According to BSE on r²SCAN, Zn3BeS4 (R3m) has a sulfur K-edge XANES linear dichroic signal of 0.10 Mb and a BSE core-exciton binding energy of the first S K-edge peak of -0.6 eV. At the BSE on r²SCAN level, K2Cu2ThS4 (C2/m) shows a sulfur K-edge XANES linear dichroic signal of 0.20 Mb and a BSE core-exciton binding energy of the first S K-edge peak of -0.3 eV. According to BSE on r²SCAN, Sb2AsS2 (C2/m) has a sulfur K-edge XANES linear dichroic signal of 0.20 Mb and a BSE core-exciton binding energy of the first S K-edge peak of -1.1 eV. According to BSE on r²SCAN, Tl3NbS4 (I-43m) has a sulfur K-edge XANES linear dichroic signal of 0.00 Mb and a BSE core-exciton binding energy of the first S K-edge peak of 0.9 eV. At the BSE on r²SCAN level, S (P3221) shows a sulfur K-edge XANES linear dichroic signal of 0.51 Mb and a BSE core-exciton binding energy of the first S K-edge peak of 1.7 eV. At the BSE on r²SCAN level, Cd2SeS (P3m1) shows a sulfur K-edge XANES linear dichroic signal of 0.05 Mb and a BSE core-exciton binding energy of the first S K-edge peak of -1.5 eV. At the BSE on r²SCAN level, Nd3CuSiS7 (P6_3) shows a sulfur K-edge XANES linear dichroic signal of 0.04 Mb and a BSE core-exciton binding energy of the first S K-edge peak of -2.0 eV. According to BSE on r²SCAN, pavonite (AgBi3S5) has a sulfur K-edge XANES linear dichroic signal of 0.28 Mb and a BSE core-exciton binding energy of the first S K-edge peak of -1.1 eV. According to BSE on r²SCAN, Sb2OSeS (C2/m) has a sulfur K-edge XANES linear dichroic signal of 0.30 Mb and a BSE core-exciton binding energy of the first S K-edge peak of -0.9 eV. At the BSE on r²SCAN level, CdSbS2Br (C2/m) shows a sulfur K-edge XANES linear dichroic signal of 0.49 Mb and a BSE core-exciton binding energy of the first S K-edge peak of 0.0 eV. According to BSE on r²SCAN, Sb4SiS7 (P-3m1) has a sulfur K-edge XANES linear dichroic signal of 0.19 Mb and a BSE core-exciton binding energy of the first S K-edge peak of -0.7 eV. According to BSE on r²SCAN, CuAlP2S6 (R3) has a sulfur K-edge XANES linear dichroic signal of 0.34 Mb and a BSE core-exciton binding energy of the first S K-edge peak of 1.1 eV. At the BSE on r²SCAN level, Li5BiS4 (P2/m) shows a sulfur K-edge XANES linear dichroic signal of 0.32 Mb and a BSE core-exciton binding energy of the first S K-edge peak of 0.6 eV. According to BSE on r²SCAN, CsPO2S (P-1) has a sulfur K-edge XANES linear dichroic signal of 0.75 Mb and a BSE core-exciton binding energy of the first S K-edge peak of 3.0 eV. At the BSE on r²SCAN level, Sr(SH)I (P6_3mc) shows a sulfur K-edge XANES linear dichroic signal of 0.45 Mb and a BSE core-exciton binding energy of the first S K-edge peak of 2.4 eV.